Relaxed structures from a DFT study of Ca on Ga's site next to interstitial Li in GaN (P63mc)

They can include metastable forms, forms that only their symmetry keeps from distorting, and reference structures, such as a clean host or a free molecule. Many lattices were held, and may come from another functional. Learned potentials proposed many of the starting structures, and made any amorphous part.

A supercell with the defect (1 Ca, 77 Ga, 1 Li and 78 N atoms, charge +1, net moment 1 μB), relaxed in HSE06:
157
Lattice="11.1438 -2.7574 5.1846 -1.592 -8.2721 10.3692 6.3679 -5.5148 -10.3692" pbc="T T T"
N 7.956 -6.444 -8.421
Ga 6.365 -7.363 -7.78
N 6.352 -7.368 -5.83
N 9.525 -7.385 -5.822
N 12.727 -7.326 -5.823
N 4.746 -4.6 -5.827
Ga 6.371 -9.201 -5.194
Ga 7.938 -6.457 -5.193
Ga 4.772 -6.436 -5.188
Ga 11.089 -6.438 -5.178
N 6.388 -9.188 -3.241
N 9.558 -9.198 -3.225
N 12.733 -9.195 -3.231
N 15.92 -9.194 -3.236
N 11.136 -6.456 -3.223
N 4.78 -6.433 -3.233
N 7.963 -6.428 -3.237
N 3.189 -3.675 -3.23
N 6.369 -3.675 -3.235
Ga 4.813 -10.112 -2.608
Ga 7.97 -10.112 -2.59
Ga 11.144 -10.114 -2.579
Ga 14.329 -10.11 -2.599
Ga 6.372 -7.351 -2.599
Ga 9.541 -7.365 -2.588
Ga 12.728 -7.365 -2.587
Ga 15.917 -7.357 -2.588
Ga 4.777 -4.596 -2.593
Ga 7.965 -4.589 -2.604
N 4.856 -10.126 -0.652
N 14.329 -10.107 -0.652
N 7.961 -4.591 -0.651
N 6.387 -12.876 -0.641
N 7.982 -10.112 -0.64
N 11.152 -10.118 -0.617
N 3.171 -7.362 -0.641
N 6.367 -7.352 -0.643
N 9.546 -7.354 -0.636
N 12.728 -7.355 -0.639
N 4.779 -4.596 -0.641
N 11.134 -4.612 -0.599
N 3.196 -1.832 -0.642
Ga 4.804 -11.963 -0.006
Ga 7.966 -11.947 -0.003
Ga 11.149 -11.947 0.039
Ga 14.355 -11.942 -0.041
Ga 3.348 -9.16 0.031
Ga 6.421 -9.182 0.008
Ga 9.559 -9.189 0.001
Ga 12.745 -9.191 -0.002
Ga 11.139 -6.451 0.016
Ga 4.778 -6.425 -0.002
Ga 7.956 -6.427 -0.008
Ga 14.313 -6.435 0.005
Ga 3.199 -3.662 0.002
Ga 6.369 -3.68 -0.004
Ga 9.547 -3.688 0.009
Ga 1.605 -0.924 -0.004
N 9.55 -14.716 1.947
N 4.76 -11.944 1.942
N 7.939 -11.942 1.947
N 14.383 -11.937 1.908
N 9.536 -9.181 1.95
N 12.751 -9.188 1.946
N 4.776 -6.434 1.95
N 7.948 -6.425 1.944
N 3.177 -9.189 1.955
N 6.364 -9.189 1.96
N 1.608 -6.423 1.963
N 11.15 -6.444 1.96
N 3.188 -3.676 1.953
N 6.365 -3.677 1.952
N 9.554 -3.695 1.955
N 11.171 -11.963 2.055
Ga 12.83 -12.918 2.428
Ga 6.343 -12.879 2.569
Ga 9.497 -12.892 2.601
Ga 4.776 -10.115 2.603
Ga 7.955 -10.109 2.596
Ga 14.334 -10.108 2.581
Ga 11.142 -10.05 2.602
Ga 12.747 -7.352 2.598
Ga 3.192 -7.344 2.601
Ga 6.366 -7.348 2.593
Ga 9.541 -7.33 2.575
Ga 1.601 -4.587 2.597
Ga 4.775 -4.595 2.591
Ga 7.953 -4.593 2.593
Ga 11.152 -4.605 2.588
Ga 3.18 -1.844 2.595
Ga 6.361 -1.841 2.583
N 13.2 -13.131 4.377
N 14.381 -15.68 4.532
N 6.264 -12.896 4.52
N 9.368 -12.926 4.522
N 11.11 -9.925 4.523
N 6.36 -7.348 4.548
N 9.523 -7.255 4.527
N 12.761 -7.324 4.547
N 1.592 -4.606 4.549
N 4.772 -4.596 4.546
N 7.944 -4.569 4.547
N 11.164 -4.599 4.539
N 1.594 -10.113 4.555
N 4.768 -10.108 4.551
N 7.956 -10.11 4.563
N 3.184 -7.352 4.551
Ca 11.374 -12.086 4.927
Ga 7.822 -11.999 5.113
Ga 9.53 -9.056 5.113
Ga 12.789 -14.859 5.211
Ga 4.724 -11.946 5.185
Ga 3.179 -9.186 5.192
Ga 6.358 -9.184 5.19
Ga 12.724 -9.149 5.192
Ga 1.602 -6.431 5.208
Ga 4.771 -6.432 5.191
Ga 7.927 -6.398 5.19
Ga 11.161 -6.424 5.177
Ga 3.177 -3.692 5.19
Ga 6.348 -3.67 5.186
Ga 9.572 -3.72 5.185
Li 9.608 -11.068 6.315
N 12.726 -14.704 7.135
N 7.982 -11.932 7.114
N 3.179 -9.184 7.143
N 6.348 -9.179 7.147
N 9.548 -9.228 7.113
N 4.774 -6.43 7.146
N 7.956 -6.441 7.144
N 11.143 -6.446 7.131
N 11.104 -11.929 7.228
N 1.601 -6.436 7.156
Ga 9.555 -12.93 7.843
Ga 12.71 -12.855 7.794
Ga 1.592 -10.11 7.777
Ga 4.759 -10.112 7.773
Ga 7.911 -10.085 7.809
Ga 11.199 -10.087 7.844
Ga 0.009 -7.36 7.776
Ga 3.191 -7.351 7.795
Ga 9.555 -7.369 7.759
Ga 6.357 -7.342 7.789
N 4.771 -10.118 9.722
N 7.966 -10.119 9.737
N 9.561 -7.369 9.709
N 11.151 -10.101 9.773
N 6.37 -7.355 9.754
N 3.201 -7.348 9.755
Ga 6.363 -9.215 10.343
Ga 11.143 -11.953 10.372
Ga 3.188 -9.193 10.368
Ga 9.553 -9.191 10.378
N 11.145 -11.952 12.324
N 6.379 -9.242 12.287
N 9.557 -9.194 12.328
Ga 7.979 -10.137 12.947
